First-principles data

With HSE06 hybrid DFT, we obtain for zirconium beryllium silicide (ZrBeSi) (P63/mmc) a calculated band gap of 0.00 eV.

With B3LYP, we obtain for potassium zinc phosphide (K4ZnP2) (R-3m) a calculated band gap of 2.13 eV.